monoclinic AgInSn₃ (No. 12) by r²SCAN -> Bader partial charge averaged over Ag sites -0.32 e, Bader partial charge averaged over In sites 0.21 e, Bader partial charge averaged over Sn sites 0.04 e
tetragonal Zn₂Al₂Sn (No. 139) by r²SCAN -> density of states at the Fermi energy including spin-orbit interaction 0.38 per eV per atom